DFT results

molybdenum(IV) sulfide (P63/mmc), 2H polytype, in tension along [10-10], other stresses relaxed
functional: r2SCAN+rVV10
min. phonon freq. (22.5% tensile strain, small-supercell q-points, excl. Γ acoustic modes, imaginary if < 0): 0.56 THz

interstitial H near the interface of pseudomorphic Ge on Si(001), 0.0 Å into the Si from interface 1, bonded to 1 Ge + 1 Si at charge +1, bonded to 1 Si at charge -1
functional: TASK
remark: one site in one model; a metastable level in HSE06; the same calculation in HSE06 missed its lab check
+1/0 CTL with respect to the VBM of Ge: 0.01 eV

reaction Cu(hfac)(vtms)(g) + 11/6 [AlH(CH3)2]3(g) → CuAl2(s) + AlH2(hfac)(g) + 5/2 Al(CH3)3(g) + vtms(g) + 7/2 CH4(g), hfac: hexafluoroacetylacetonate, vtms: vinyltrimethylsilane, SiC5H12
functional: r2SCAN+rVV10//rev-vdW-DF2
remark: this method missed its lab check, putting depositions too far uphill
electronic reaction energy ΔEr: -1.43 eV
ΔG at 200 °C with each gas at 1 bar: -4.74 eV
ΔG at 300 °C with each gas at 1 bar: -5.42 eV
ΔG at 400 °C with each gas at 1 bar: -6.08 eV

deprotonation of [Zr(C3H2O4)2(H2O)4] in water to give [Zr(C3H2O4)2(OH)(H2O)2]⁻, H2O and H⁺, ligand, in any protonation state: malonate
functional: r2SCAN-D4/SMD//B3LYP-D4 with no outer waters and a literature proton hydration energy
remark: the same calculation in ωB97M-V/SMD missed its lab check; the method's mean absolute error on like measurements is 4.0 log units
pKa (25 °C): -1.0

a-In–Ga–Zn–O with cation ratio In:Ga:Zn = 1:4:1, O atom (bonded to 1 In, 1 Ga and 1 Zn; to 1 In, 2 Ga and 1 Zn without the defect; 3.85 Å from the defect) at interstitial H (charge -1; as a hydroxyl; nearest metals Ga at 2.5 Å, In at 2.7 Å, In at 2.8 Å, In at 3.2 Å and Ga at 3.2 Å)
functional: LAK on r2SCAN geometries
remark: such values missed their lab check; a learned potential made the glass; metals trap two of the electrons, and in HSE06 such forms are almost never as stable as charge +1; the sign means little, as η is near 1
NQCC C_Q for ¹⁷O: 4.50 MHz

AlMe2(OiPr) adsorbed on bare hexagonal La2O3(0001), coverage 0.83 per nm², intact
functional: r2SCAN+rVV10
remark: not checked against measurements; counts from the monomer, though the vapour can be largely dimers
E_slab+ads − E_slab − E_ads,free: -3.11 eV

C (Fd-3m), Mo on C's site, charge 0, spin 1, about Td symmetry
functional: hybrid DFT (HSE06)
summed spin population Σρ(C): 0.53 electrons
summed spin population Σρ(Mo): 1.47 electrons

InGaZnO4 (P2/m), interstitial N, Ga and Zn ordered in rows, charge 0, spin 1/2, about Cs symmetry, nucleus: Ga with 1 N at 1.91 Å and 4 O at 1.93 to 1.94 Å, 1.91 Å from the atom with the most spin
functional: r2SCAN on HSE06 geometries
remark: the isotropic part lacks core polarization; in a test radical the isotropic part was over 25% off the all-electron value
Fermi contact term for ⁶⁹Ga: -126 MHz
b(⁶⁹Ga) (axial hf term, A∥ = a + 2b): 2.46 MHz

bixbyite-phase Y2O3(111) after hydroxylation, with 3.1 OH/nm² in bridging positions, C atom (in C5HF6O2; bonded to 3 F and C; one of 2 alike) of reacted hexafluoroacetylacetone (enol) (split into C5HF6O2 (on Y) and H (on O)), coverage 0.52 per nm²
functional: HSE06 ΔSCF on r2SCAN+rVV10 geometries
remark: its lab check passed, but had no case like this; other products may be lower; less sure, as electrons probably drifted into a level that the hole pulls down
binding energy Eb of the carbon 1s level with respect to the vacuum level of the surface without adsorbates (calibrated to one measured line): 297.21 eV

Mo at the (221)[1-10] Σ9 STGB of fcc Rh, substituting for Rh, 4.62 solute atoms per nm²
functional: r2SCAN + Landauer transport
remark: this method missed its lab check on pure metals' clean boundaries; may not be converged
solute-induced increase in specific grain boundary resistance: 0.204 fΩ m²
Sharvin-corrected specific resistance: 0.608 fΩ m²
mean electron reflectance: 57.8 %
specific Landauer conductance (per unit area): 0.9508 ×10¹⁵ S/m²

polar orthorhombic (Pca21) Hf0.5Zr0.5O2 with Tm on 6.25% of the cation sites and compensating vacancies on 1.56% of the O sites, stress-free, one quasi-random Hf15Zr15Tm2O63 cell, lowest unconstrained path found for polarization reversal in 32 formula units
functional: r2SCAN+rVV10
remark: not checked against measurements
energy barrier for polarization reversal: 40.5 meV per formula unit

amorphous ternary oxide containing indium and gallium in a mole ratio of 1 to 1, In atom (bonded to 5 O at 2.05 to 2.21 Å), defect-free, quenched sample 5
functional: DFT (r2SCAN)
remark: such values missed their lab check, which had only other elements; a learned potential made the glass
¹¹⁵In C_Q: 281 MHz
quadrupolar asymmetry: 0.70

a-In–Ga–Zn–O with cation ratio In:Ga:Zn = 1:2:1, metal with a share of the trapped electrons at an O vacancy holding one H (charge -1; with two electrons trapped on metals)
functional: r2SCAN ΔSCF
remark: not checked against measurements; a learned potential made the glass; without the cell's charged background, about 0.2 eV higher per unit of positive charge; some sites may ionize in a larger cell; some sites aren't minima in HSE06; some sites include a lasting rearrangement of the glass; most sites are probably less stable than at charge +1
mean In 3d binding energy of the 3 sites bound to 3 O minus that of all In atoms in the defect-free film: -0.66 eV
mean In 3d binding energy of the 13 sites bound to 4 O minus that of all In atoms in the defect-free film: -0.47 eV
mean In 3d binding energy of the 3 sites bound to 5 O minus that of all In atoms in the defect-free film: -0.59 eV

uncovered Ru(0001) surface, reaction Ru(EtCp)2 → Ru(EtCp)* + EtCp* (dissociative adsorption), 1.01 nm² cell
functional: r2SCAN+rVV10
remark: this method missed its lab check on barriers; a higher saddle may lie on the way; crowded by its periodic images; the saddle covers only a later part of the step
Ea from an intermediate: 0.44 eV
TS energy vs. separated reactants: -2.13 eV
overall barrier height, largest energy difference between any state and a later, higher one: 0.44 eV

elementary step CH3CH(CH3)OH* → CH3C(CH3)OH* + H* on (CH3)3CN-covered Mo(110) with 2.9 preadsorbed (CH3)3CN per nm², 1.75 nm² cell
functional: r2SCAN+rVV10//rev-vdW-DF2
remark: the same calculation in rev-vdW-DF2 missed its lab check on clean surfaces' barriers
reaction barrier measured from the adsorbed reactant: 1.31 eV
TS energy vs. gas-phase reactant: 0.72 eV

surface step CHCHCCHCCHCH* → CHCHCCHC* + C2H2* on aluminum/copper-terminated η2-CuAl(001), cell axes b < c < a
functional: RPBE//rev-vdW-DF2
reaction barrier measured from the adsorbed reactant: 2.31 eV